{"compound": "monoclinic yttrium oxytungstate (100) surface", "space_group": "P2/c, #13", "system": "half a plane of YO2 termination above O", "method": "r²SCAN", "surface energy [J m-2]": 1.30}
{"compound": "Nb3GaC", "space_group": "Cmcm", "system": "(010) surface, ending in Ga over 2 Nb", "method": "r²SCAN", "surface energy [J m-2]": 2.45}
{"compound": "tetragonal CaPt2Al2 (001) surface", "space_group": "I4/mmm, #139", "system": "half a plane of Ca termination above Pt", "method": "r²SCAN", "surface energy [J m-2]": 1.33}
{"compound": "tetragonal Mg2ZnIn (001) surface", "space_group": "P4/mmm, #123", "system": "half a plane of In termination above Mg", "method": "r²SCAN", "surface energy [J m-2]": 0.77}
{"compound": "hexagonal Ca2RhAl3 (0001) surface", "space_group": "P63/mmc, #194", "system": "half a plane of Rh termination above Ca", "method": "r²SCAN", "surface energy [J m-2]": 1.27}
{"compound": "K2CuF4", "space_group": "Cmce", "system": "(100) surface, ending in F over K", "method": "r²SCAN", "surface energy [J m-2]": 0.22}
{"compound": "Sr3GaRhO6", "space_group": "R-3c", "system": "(11-20) surface, ending in 2 Sr over 2 O", "method": "r²SCAN", "surface energy [J m-2]": 1.08}
{"compound": "orthorhombic Sr5Rh14B10 (115) surface", "space_group": "Fmmm, #69", "system": "Sr termination above 3 B", "method": "r²SCAN", "surface energy [J m-2]": 1.61}
{"compound": "chalcopyrite BeSiAs2 (110) surface", "system": "BeSiAs2 termination above BeSiAs2", "method": "r²SCAN", "surface energy [J m-2]": 1.00}
{"compound": "rhombohedral Ni3Ir2 (01-15) surface", "space_group": "R-3m, #166", "system": "Ni3Ir2 termination above Ni3Ir2", "method": "r²SCAN", "surface energy [J m-2]": 2.18}
{"compound": "CuPt-ordered In2SbAs (11-20) surface", "system": "In2SbAs termination above In2SbAs", "method": "r2SCAN+rVV10", "surface energy [J m-2]": 0.56}
{"compound": "monoclinic RbInS2 (110) surface", "space_group": "C2/c, #15", "system": "In termination above 2 S and S", "method": "r2SCAN+rVV10", "surface energy [J m-2]": 0.47}
{"compound": "La2Zn2O5", "space_group": "Pnma", "system": "(001) surface, ending in 2 O over O", "method": "r²SCAN", "surface energy [J m-2]": 0.95}
{"compound": "monoclinic tungstic oxide (001) surface", "space_group": "P21/c, #14", "system": "O termination above WO2", "method": "r²SCAN", "surface energy [J m-2]": 0.43}
{"compound": "monoclinic palladium(II) diphosphate (001) surface", "space_group": "C2/c, #15", "system": "half a plane of Pd termination above 2 O", "method": "r²SCAN", "surface energy [J m-2]": 0.70}
{"compound": "rhombohedral Ba4SrCa8 (11-20) surface", "space_group": "R-3m, #166", "system": "Ba4SrCa8 termination above Ba4SrCa8", "method": "r²SCAN", "surface energy [J m-2]": 0.42}
{"compound": "tetragonal Bi2OS2 (001) surface", "space_group": "P4/nmm, #129", "system": "S termination above Bi", "method": "r2SCAN+rVV10", "surface energy [J m-2]": 0.30}
{"compound": "tetragonal Bi2FeO6 (001) surface", "space_group": "P42/mnm, #136", "system": "half a plane of FeO2 termination above BiO2", "method": "r²SCAN", "surface energy [J m-2]": 0.43}
{"compound": "tetragonal CdBe4Te5 (001) surface", "space_group": "I-4m2, #119", "system": "half a plane of Cd termination above Te", "method": "r2SCAN+rVV10", "surface energy [J m-2]": 0.80}
{"compound": "monoclinic Sn2SiS4 (100) surface", "space_group": "P21/c, #14", "system": "Sn termination above S", "method": "r2SCAN+rVV10", "surface energy [J m-2]": 0.23}
{"compound": "monoclinic C10H12Br4N2Pb (010) surface", "space_group": "C2/m, #12", "system": "2 H termination above 2 C, C2H2, 2 C and N2H2Br2", "method": "r2SCAN+rVV10", "surface energy [J m-2]": 0.23}
{"compound": "W2NiP3", "space_group": "C2/m", "system": "(100) surface, ending in half a plane of Ni over P", "method": "r²SCAN", "surface energy [J m-2]": 1.56}
{"compound": "orthorhombic La3Au4Zn4 (001) surface", "space_group": "Immm, #71", "system": "Au termination above 2 Zn", "method": "r²SCAN", "surface energy [J m-2]": 1.03}
{"compound": "D019 WIr3 (10-11) surface", "space_group": "P63/mmc, #194", "system": "2 Ir termination above WIr", "method": "r²SCAN", "surface energy [J m-2]": 3.45}
{"compound": "orthorhombic SmCoSi2 (110) surface", "space_group": "Cmcm, #63", "system": "Sm termination above Si", "method": "r²SCAN", "surface energy [J m-2]": 1.61}
{"compound": "triclinic bismuth orthotantalate (001) surface", "system": "O termination above Bi, O, O, Ta and O", "method": "r²SCAN", "surface energy [J m-2]": 0.86}
{"compound": "monoclinic BaSr3Ir (100) surface", "space_group": "P21, #4", "system": "2 Sr termination above Ir", "method": "r2SCAN+rVV10", "surface energy [J m-2]": 0.63}
{"compound": "α-Ti2Se (100) surface", "system": "Se termination above TiSe", "method": "r²SCAN", "surface energy [J m-2]": 1.13}
{"compound": "orthorhombic CaLa3O4Se3 (010) surface", "space_group": "Amm2, #38", "system": "CaLa3O4Se3 termination above CaLa3O4Se3", "method": "r²SCAN", "surface energy [J m-2]": 0.80}
{"compound": "hexagonal HoCuSi (10-12) surface", "space_group": "P63/mmc, #194", "system": "CuSi termination above 2 Ho", "method": "r²SCAN", "surface energy [J m-2]": 1.40}
{"compound": "orthorhombic Na3AlP2 (110) surface", "space_group": "Ibam, #72", "system": "half a plane of Na termination above Na", "method": "r²SCAN", "surface energy [J m-2]": 0.54}
{"compound": "orthorhombic Te2SO7 (100) surface", "space_group": "Pmn21, #31", "system": "O termination above Te", "method": "r2SCAN+rVV10", "surface energy [J m-2]": 0.76}